We ran r²SCAN on CsCl-type LuRh and found that its formation energy is -1.02 eV/atom.
We ran r²SCAN+rVV10 on Sr₂ZnO₂I₂ (C2/m) and found that its formation energy is -2.22 eV/atom.
When Cs₂Ag₃BH₄ (R3m) is calculated with r²SCAN+rVV10, the formation energy is -0.18 eV/atom.
When Y₃Os₂Ge₃ (Cmcm) is calculated with r²SCAN, the formation energy is -0.72 eV/atom.
We ran r²SCAN on ScHO (P2₁/c) and found that its formation energy is -2.36 eV/atom.
When PtCu₂Be₃ (R3m) is calculated with r²SCAN, the formation energy is -0.30 eV/atom.
When K₂Zr₃O₇ (P2₁/m) is calculated with r²SCAN+rVV10, the formation energy is -3.26 eV/atom.
We ran HSE on calcium perrhenate (CaRe₂O₈) (P3̄m1) and found that its formation energy is -2.01 eV/atom.
We ran DFT-LDA on wurtzite zinc monoselenide and found that its formation energy is -0.66 eV/atom. In experiments on ZnSe (F-43m), the formation enthalpy is -163 kJ/mol (298 K).
When ZrCl4 (Imma) is calculated with r²SCAN+D4, the formation energy is -2.09 eV/atom. When ZrCl4 (P2/c) is measured, the formation enthalpy is -231.9 kcal/mol (298 K).
When rubidium tetrahydridoborate (RbBH₄) (F4̄3m) is calculated with r²SCAN, the formation energy is -0.43 eV/atom. Measurements on RbBH4 (Fm-3m) find a formation enthalpy of -246 kJ/mol (298 K).
When wurtzite lithium fluoride (P6₃mc) (spin polarization neglected) is calculated with r²SCAN+U, the formation energy is -3.15 eV/atom. When LiF (rock salt, Fm-3m) is measured, the formation enthalpy is -146 kcal/mol.
When Pd₇Be (R32) is calculated with r²SCAN, the formation energy is -0.12 eV/atom.
When NaTl₂BiF₆ (Fm3̄m) is calculated with HSE, the formation energy is -2.24 eV/atom.
We ran r²SCAN on MgRhH (P4/mmm) and found that its formation energy is -0.46 eV/atom.
We ran r²SCAN+rVV10 on Na₂Li₃AuO₄ (C2/m) and found that its formation energy is -1.50 eV/atom.
When ZrVSb (P3̄m1) is calculated with r²SCAN, the formation energy is -0.43 eV/atom.
When MoP (P63/mmc) is calculated with r²SCAN, the formation energy is -0.65 eV/atom.
When ZrTi₂S₆ (C2/m) is calculated with r²SCAN+rVV10, the formation energy is -1.59 eV/atom.
When metaarsenious acid (HAsO₂) (Pc) is calculated with r²SCAN+D4, the formation energy is -1.16 eV/atom.
When VNiP (Pnma) is calculated with r²SCAN, the formation energy is -0.83 eV/atom.
When Mg₂Pt₃O₈ (P6₃mc) is calculated with r²SCAN, the formation energy is -1.34 eV/atom.
We ran r²SCAN on La₂RhGe₃ (P6̄m2) and found that its formation energy is -0.84 eV/atom.
When cubic caesium calcium iodide is calculated with r²SCAN, the formation energy is -1.84 eV/atom.